compound	case	functional	remark	initial-state Ga 1s binding-energy shift (relative to its element's mean in the defect-free film) [eV]	initial-state Ga 1s binding-energy shift (relative to the same atom without the defect) [eV]
Ga2O3 in the amorphous state	Ga atom (bonded to 3 O; to 4 O without the defect; 2.30 Å from the defect) at an O vacancy holding two H (charge +2; as one H on metal and a hydroxyl; the missing O was bonded to 3 Ga; nearest metals Ga at 1.8 Å, Ga at 1.8 Å, Ga at 2.3 Å, Ga at 2.9 Å and Ga at 3.3 Å)	r2SCAN meta-GGA	not checked against measurements; a learned potential made the glass; without the cell's charged background, about 0.2 eV higher per unit of positive charge; with the core hole its sign may differ	0.79	1.03